Simulation summary

We ran r2SCAN ΔSCF on r2SCAN+rVV10 geometries on a Cl atom (bonded to Al of the surface; accepting 2 H bonds from O) of reacted SiH2Cl2 (split into ClH2Si (on O) and Cl (on Al)) on hydroxylated α-Al2O3(1-102), with 4.1 terminal OH and 4.1 bridging OH per nm² (coverage 0.82 per nm²) (remark: not checked against measurements; other products may be lower) and found that its Cl 2p3/2 core-level shift (CLS) from the line of Cl bound to Si in gas-phase SiH$_2$Cl$_2$ is -2.55 eV, its Cl 2p3/2 binding-energy shift excluding final-state relaxation, relative to Cl bound to Si in gaseous SiH$_2$Cl$_2$ is -1.30 eV and its final-state relaxation contribution to the Cl 2p3/2 chemical shift from chlorine bonded to silicon in the free SiH$_2$Cl$_2$ molecule is -1.25 eV.
When $\mathrm{Sr_{Zr}}$-$\mathrm{Ta_{Zr}}$ in monoclinic O$_2$Zr (global-minimum configuration found for each charge state) is calculated with HSE06 hybrid DFT (remark: not checked against measurements), the minimum eigenvalue of the elastic dipole tensor P(q = -1), electron chemical potential at the VBM (positive for a defect that expands the host) is 6.1 eV, the intermediate principal double-force moment of the defect (elastic dipole, positive = expansive), charge -1, Fermi level at the top of the valence band is 11.5 eV and the largest elastic dipole eigenvalue at charge -1, Fermi energy at the valence-band maximum (positive if the lattice expands) is 17.1 eV.
We ran RPBE//r2SCAN+rVV10 on the etch step *InF + HF(g) → *InF-F + H (on 1 P), where F is shared with In (HF splitting its H-F bond; once the site has reacted with 1 HF) on InP (110) surface, no adsorbates (lateral cell area of 1.47 nm²) (remark: not checked against measurements; a barrierless path may exist; a higher saddle may lie on the way; a lower path may exist) and found that its activation energy E$_a$, referenced to the adsorbed state is 0.60 eV, its E$_{TS}$ − E$_{separated}$ reactants is -0.07 eV and its backward barrier from an intermediate is 0.42 eV.
We ran r2SCAN+rVV10 on the etch step ClF(g) → Cl (on the site's own Si) + F (on a further Si and a further Si), with the surface's Si-Si parted (the first reaction of ClF near the Si-Si dimer bond of (*Si)2(*SiF)SiF) on Si(100)-(2×1), with one F on each dimer atom (1.18 nm² cell) and found that its Δμ$_⊥$ per cell (initial surface → TS, outward positive) is -0.02 e Å, its Hirshfeld partial charge on the reacting fluorine in the transition state is -0.08 e, its Hirshfeld partial charge on the reacting chlorine in the transition state is 0.04 e and its dipole change Δμ per cell along the outward surface normal (adsorbed-product state minus starting surface) is -0.07 e Å.